Simulation summary

At the rSCAN level, silicon-site iron in C2SiTa in P6_3mc (substituted fraction x = 1/8) shows a density of electronic states g(E) within roughly 0.4 eV on either side of the Fermi level of 0.283 states/eV per atom, a spin polarisation near the Fermi level of -7.53 %, a net spin magnetic moment per cell of 3.95 Bohr magnetons and a largest local magnetic moment (spin contribution) of 3.069 Bohr magnetons.
According to r2SCAN, NbO4Zr in P-4m2 (remark: doubtful) has a density of electronic states g(E) within roughly 0.4 eV on either side of the Fermi level of 0.503 states/eV per atom.
At the r2SCAN level, HfNbO8Ti2 in Cmm2 (remark: doubtful) shows a density of electronic states g(E) within roughly 0.4 eV on either side of the Fermi level of 0.296 states/eV per atom and a spin polarisation near the Fermi level of 70.11 %.
At the LDA level, AgCu2Rh in P2/m shows a density of electronic states g(E) within roughly 0.4 eV on either side of the Fermi level of 0.677 states/eV per atom.
At the r2SCAN level, tellurium-site iodine in rock-salt lanthanum monotelluride in Fm-3m (substituted fraction x = 1/16) shows a density of electronic states g(E) within roughly 0.4 eV on either side of the Fermi level of 0.688 states/eV per atom.
At the PBE level, AsFe2Li2P in Cmm2 (biaxially strained by +1% in the (110) plane) shows a density of electronic states g(E) within roughly 0.4 eV on either side of the Fermi level of 0.539 states/eV per atom.
At the PBEsol level, tungsten-site zirconium (next to 4 Ge and 6 Si) in GeSiW in Pmmn (25% Zr doping) shows a density of electronic states g(E) within roughly 0.4 eV on either side of the Fermi level of 0.254 states/eV per atom.
At the SCAN level, a neutral Ti vacancy in TiZr2N3 in P-3m1 (24-atom cell) shows a density of electronic states g(E) within roughly 0.4 eV on either side of the Fermi level of 0.308 states/eV per atom.
At the PBE level, cubic perovskite BaNbO3 shows a density of electronic states g(E) within roughly 0.4 eV on either side of the Fermi level of 0.260 states/eV per atom, a VRH shear modulus G of 88.85 GPa, an E_VRH of 226.9 GPa, a second-order elastic constant C11 of 312.5 GPa, a second-order elastic constant C12 of 97.97 GPa and a second-order elastic constant C44 of 78.33 GPa.
At the PBEsol level, NbNi2Al in Fm-3m shows a density of electronic states g(E) within roughly 0.4 eV on either side of the Fermi level of 0.689 states/eV per atom.
At the PBE level, Al5Rh2Ru3 in C2/m (remark: doubtful) shows a density of electronic states g(E) within roughly 0.4 eV on either side of the Fermi level of 0.446 states/eV per atom.
At the PBEsol level, NRuW in P4/nmm shows a density of electronic states g(E) within roughly 0.4 eV on either side of the Fermi level of 0.670 states/eV per atom.
According to LAK, CdHfSb4SrZn3 in Pm has a density of electronic states g(E) within roughly 0.4 eV on either side of the Fermi level of 0.293 states/eV per atom.
According to PBE, fcc gold (remark: doubtful) has a density of electronic states g(E) within roughly 0.4 eV on either side of the Fermi level of 0.341 states/eV per atom.
According to PBE, WP2 (tungsten diphosphide) in Cmc2_1 has a density of electronic states g(E) within roughly 0.4 eV on either side of the Fermi level of 0.177 states/eV per atom.
At the PBE level, silicon-site antimony (6-fold site) in NbReSi in P31m (substituted fraction x = 1/9) shows a density of electronic states g(E) within roughly 0.4 eV on either side of the Fermi level of 0.515 states/eV per atom.
At the PBE level, As3GaTi2 in P-6m2 shows a density of electronic states g(E) within roughly 0.4 eV on either side of the Fermi level of 0.492 states/eV per atom.
According to PBE, W substituting for Zr (site 3 of 3) in Zr5Al2C3 in C2/m (1 in 15) has a density of electronic states g(E) within roughly 0.4 eV on either side of the Fermi level of 0.332 states/eV per atom.
At the r2SCAN level, carbon-site boron (site 1 of 2) in C2N3Nb3W2 in P3m1 (25% B doping) shows a density of electronic states g(E) within roughly 0.4 eV on either side of the Fermi level of 0.223 states/eV per atom.
At the PBEsol level, a neutral B interstitial in TiP-type ZrAs in P63/mmc (32-atom cell) shows a density of electronic states g(E) within roughly 0.4 eV on either side of the Fermi level of 0.414 states/eV per atom.
According to vdW-DF-cx, ruthenium-site platinum in NiRuSi4 in P4/mmm (substituted fraction x = 1/4) has a density of electronic states g(E) within roughly 0.4 eV on either side of the Fermi level of 0.281 states/eV per atom.
According to GFN1-xTB (tight binding), tin-site arsenic in Si7Sn in P3m1 (substituted fraction x = 1/4) has a density of electronic states g(E) within roughly 0.4 eV on either side of the Fermi level of 0.174 states/eV per atom.
According to LDA, oxygen-site fluorine in a sheet of SnO (stannous oxide) (25% F doping) has a density of electronic states g(E) within roughly 0.4 eV on either side of the Fermi level of 0.388 states/eV per atom.
According to PBE, a neutral monovacancy in Fe (elemental iron) in I4/mmm (cell size N_atoms = 32) has a density of electronic states g(E) within roughly 0.4 eV on either side of the Fermi level of 1.295 states/eV per atom, a spin polarisation near the Fermi level of 0.03 %, a net spin magnetic moment per cell of 2.543 Bohr magnetons and a largest local magnetic moment (spin contribution) of 2.063 Bohr magnetons.